Crystal	Symmetry	Case	Theory	Remark	Result	observed
La5YTi6Sb6O36(110) slab	C2, No. 5	-	r2SCAN	-	surface energy γ 1.23 J/m²	-
ZrCo2P2	I4/mmm, No. 139	-	a learned potential, on a structure that the potential relaxed and DFT didn't	-	volume after relaxation with a machine-learning interatomic potential instead of DFT 12.57 Å³ per atom; ΔEf with both energy and relaxation from an ML potential instead of DFT -0.946 eV atom⁻¹; ML-potential decomposition energy (negative if stable, structure relaxed by the potential and not by DFT) 58 meV/atom	-
CrZr15O6N18	R3, No. 146	spin-restricted	r2SCAN	-	ρ 5.67 g/cm^3; cohesive energy Ec 6.89 eV atom⁻¹	-
Chevrel-phase Mo3Te4(10-11) slab	-	-	r2SCAN	-	surface energy γ 0.27 J/m²	-
BeSiAs2	P-4m2	interstitial H	the study of a defect (r2SCAN+rVV10, against HSE06's band edges)	-	formation energy of the defect with the Fermi level at mid-gap, under growth conditions that favour it 2.00 eV	-
cubic Pt3Al(111) slab	-	-	r2SCAN	on (111), with the saddle 0.12 eV below the gas	r²SCAN barrier height Eb for dissociative chemisorption of gaseous H2O 0.00 eV	-
Al4Mo5ReN12	Amm2, No. 38	-	r2SCAN	-	ρ 7.35 g/cm^3; formation energy ΔEcp relative to the most competing phases 36 meV/atom; cohesive energy Ec 5.77 eV atom⁻¹; density of states at the Fermi energy 0.20 per eV per atom	-
D022 vanadium trialuminide(101) slab	I4/mmm, No. 139	-	r2SCAN+rVV10	-	surface energy γ 2.21 J/m²	-
YPd4AuHg	Cmmm	-	r2SCAN	-	total magnetic moment per atom 0.00 μ_B/atom	-
ordered In0.75Al0.25As	I-42m, No. 121	-	HSE06	-	computed E_gap 0.95 eV	-
Ca2SiS4	Pnma	-	r2SCAN	-	clamped-ion permittivity ε∞ computed with the r2SCAN functional 4.08	-
BN	R3m	-	r2SCAN	-	electron band mass 0.59 m0	-
SrPbTi2O6	I4mm, No. 107	-	the study of doping limits (r2SCAN, against HSE06's band edges)	-	p-type doping limit above the VBM 0.79 eV; upper limit of the Fermi level under n-type doping, measured down from the CBM 0.44 eV	-
lanthanum disilicide(520) slab	P4332, No. 212	-	r2SCAN	-	surface energy γ 0.71 J/m²	-
Ti2N3H2	R-3m	-	r2SCAN+D4	-	V/N 8.5 Å³ per atom	-
AgCuCdSnSe4	I-4	-	r2SCAN+rVV10	-	total magnetic moment per atom 0.00 μ_B/atom	-
BiCu2SbS4	Pmn21, No. 31	-	the RPA on parting layers (on PBEsol's orbitals, with r2SCAN+D4's spacing and relaxation)	-	exfoliation energy in the random phase approximation 57.3 meV/Å^2	-
TlZr2AsSe2	R-3m, No. 166	-	r2SCAN+rVV10	-	V/N 23.8 Å³ per atom	-
Co2ZnGa4Ge	Cmm2	(021) surface, no spin	r2SCAN+rVV10	-	surface energy γ 1.29 J/m²	-
CsSn2CN3H6Br6	R3	-	r2SCAN+rVV10	-	ρ 3.57 g/cm^3; cohesive energy Ec 3.50 eV atom⁻¹	-
monoclinic Ta6S	-	He_i	r2SCAN	-	ΔM_tot of the cell on adding one He atom 0.00 μB	-
Ga4Sb3As	Pmn21	start: r²SCAN	G0W0@r2SCAN	-	G0W0-corrected r2SCAN minimum direct band gap 0.76 eV; G₀W₀/r²SCAN gap difference Eg(direct) − Eg(fundamental) 0.00 eV	GaAs0.25Sb0.75 (alloy, F-43m): band gap = 0.68 eV (polycrystal, 300 K, optical)
Na2Hf2As2O	I4/mmm, No. 139	-	r2SCAN	-	total magnetic moment per atom 0.00 μ_B/atom	-
silver antimonate(110) slab	F-43m, No. 216	-	r2SCAN	-	surface energy γ 1.34 J/m²	-
Mg2Ti3N2	P63/mmc, No. 194	-	r2SCAN	-	ρ 3.71 g/cm^3; formation energy ΔEcp relative to the most competing phases 124 meV/atom; cohesive energy Ec 4.94 eV atom⁻¹; density of states at the Fermi energy 0.64 per eV per atom	-
Ti2PSe2	P-3m1, No. 164	-	r2SCAN	-	shear modulus μ 22 GPa; Young's modulus E 56 GPa	-
K15Sc7Ir8O30	C2/m, No. 12	-	HSE06	-	computed E_gap 3.46 eV	-
Nb(S2)(P2S6)	Cmce, No. 64	-	r2SCAN+rVV10	-	ρ 2.43 g/cm^3; formation energy ΔEcp relative to the most competing phases 10 meV/atom; cohesive energy Ec 4.01 eV atom⁻¹	-
KBiO(SO4)	I-4, No. 82	(110) face	r2SCAN	-	surface energy γ 0.22 J/m²	-
Zn2Ti3Ta2O13(01-1) slab	P-1, No. 2	-	r2SCAN	-	surface energy γ 1.07 J/m²	-
TiGeSb6Te12	P3m1, No. 156	-	r2SCAN+rVV10	-	total magnetic moment per atom 0.00 μ_B/atom	-
ordered Pa2Se0.5S0.5(001) slab	P4/nmm, No. 129	-	r2SCAN+D4	-	workfunction 3.92 eV	-